Compound & System & Method & Remark & Result \\
\hline
O vacancy with one H inside, in amorphous InZnO (cation ratio In:Zn = 5:1) & averaged across sites & HSE06 & a learned potential made the glass; not checked against measurements; only 10 of 21 sites gave a value; in r2SCAN it would probably ionise first at most sites & lowest saddle-point energy relative to the initial site for one H hop between metals, q = +1 1.53 eV \\
O-site vacancy in 2:1 In:Zn amorphous oxide (cation atomic ratio) & O site coordinated to 4 In, mean of 5 sites & HSE06 & a learned potential made the glass; not checked against measurements & lowest single-hop vacancy migration barrier, charge +2 0.67 eV \\